Simulation summary

gaseous Ta(NtBu)(NEtMe)2, name: (tert-butylimido)bis(ethylmethylamido)tantalum
functional: binary-encounter-Bethe (BEB) theory on G0W0 levels//ωB97X-D3(BJ)
remark: not checked against measurements
total electron-impact ionization cross section at 8 eV: 0.326 Å²
total electron-impact ionization cross section at 10 eV: 1.77 Å²
total electron-impact ionization cross section at 12 eV: 3.59 Å²
total electron-impact ionization cross section at 15 eV: 8.28 Å²
total electron-impact ionization cross section at 20 eV: 18.0 Å²
total electron-impact ionization cross section at 30 eV: 31.6 Å²

gaseous Y(NH2)(NMe2)2, name: amidobis(dimethylamido)yttrium
functional: binary-encounter-Bethe (BEB) theory on G0W0 levels//ωB97X-D3(BJ)
remark: not checked against measurements
total electron-impact ionization cross section at 8 eV: 0.0676 Å²
total electron-impact ionization cross section at 10 eV: 1.11 Å²
total electron-impact ionization cross section at 12 eV: 2.60 Å²
total electron-impact ionization cross section at 15 eV: 5.38 Å²
total electron-impact ionization cross section at 20 eV: 11.1 Å²
total electron-impact ionization cross section at 30 eV: 18.8 Å²

gaseous Ga(NMe2), name: (dimethylamido)gallium
functional: binary-encounter-Bethe (BEB) theory on Hartree-Fock orbitals with an ωB97M-V threshold
remark: not checked against measurements
total electron-impact ionization cross section at 8 eV: 0.0130 Å²

gaseous V(NEtMe)3, name: tris(ethylmethylamido)vanadium
functional: binary-encounter-Bethe (BEB) theory on G0W0 levels//ωB97X-D3(BJ)
remark: not checked against measurements
total electron-impact ionization cross section at 8 eV: 0.222 Å²
total electron-impact ionization cross section at 10 eV: 1.47 Å²
total electron-impact ionization cross section at 12 eV: 2.97 Å²
total electron-impact ionization cross section at 15 eV: 7.02 Å²
total electron-impact ionization cross section at 20 eV: 15.8 Å²
total electron-impact ionization cross section at 30 eV: 28.4 Å²

gaseous La(allyl)3, name: tris(allyl)lanthanum
functional: binary-encounter-Bethe (BEB) theory on G0W0 levels//ωB97X-D3(BJ)
remark: not checked against measurements
total electron-impact ionization cross section at 8 eV: 0.396 Å²
total electron-impact ionization cross section at 10 eV: 2.12 Å²
total electron-impact ionization cross section at 12 eV: 4.00 Å²
total electron-impact ionization cross section at 15 eV: 7.80 Å²
total electron-impact ionization cross section at 20 eV: 14.6 Å²
total electron-impact ionization cross section at 30 eV: 24.0 Å²

gaseous RhCp(CO)(thf), name: carbonyl(cyclopentadienyl)(tetrahydrofuran)rhodium
functional: binary-encounter-Bethe (BEB) theory on Hartree-Fock orbitals with an ωB97M-V threshold
remark: not checked against measurements
total electron-impact ionization cross section at 8 eV: 0.535 Å²
total electron-impact ionization cross section at 10 eV: 1.34 Å²
total electron-impact ionization cross section at 12 eV: 2.63 Å²
total electron-impact ionization cross section at 15 eV: 5.08 Å²
total electron-impact ionization cross section at 20 eV: 10.8 Å²
total electron-impact ionization cross section at 30 eV: 20.1 Å²

gaseous WCp2, name: bis(cyclopentadienyl)tungsten
functional: binary-encounter-Bethe (BEB) theory on G0W0 levels//ωB97X-D3(BJ)
remark: not checked against measurements
total electron-impact ionization cross section at 8 eV: 1.35 Å²
total electron-impact ionization cross section at 10 eV: 3.23 Å²
total electron-impact ionization cross section at 12 eV: 5.60 Å²
total electron-impact ionization cross section at 15 eV: 9.61 Å²
total electron-impact ionization cross section at 20 eV: 16.3 Å²
total electron-impact ionization cross section at 30 eV: 25.5 Å²